Simulation summary

## O vacancy near the interface of nitrided SiO2 on 4H-SiC(11-20), 2.0 Å into the amorphous SiO2 from interface 1, at a site bonded to 2 Si
TASK results
remark: one site in one model; a metastable level in HSE06; the same calculation in HSE06 missed its lab check
+2/+1 trap level above the valence band edge of 4H-SiC: 0.17 eV